Calculations on Y2Pt4GaSn3 (P-4m2) with r²SCAN yield an average net Bader charge per Y atom of 1.81 e, an average net Bader charge per Pt atom of -1.39 e, an average net Bader charge per Ga atom of 0.44 e and an average net Bader charge per Sn atom of 0.50 e.
Calculations on C4H9N3O2 (P2_1/c) with r2SCAN+rVV10 yield an average net Bader charge per C atom of 1.06 e, an average net Bader charge per H atom of 0.26 e, an average net Bader charge per O atom of -1.29 e and an average net Bader charge per N atom of -1.33 e.
With r²SCAN, we obtain for CaLa4Ir (P2_1/m) an average net Bader charge per Ca atom of 0.76 e, an average net Bader charge per La atom of 0.37 e and an average net Bader charge per Ir atom of -2.25 e.
With r²SCAN, we obtain for YZnSi (P63/mmc) an average net Bader charge per Y atom of 1.68 e, an average net Bader charge per Zn atom of -0.54 e and an average net Bader charge per Si atom of -1.14 e.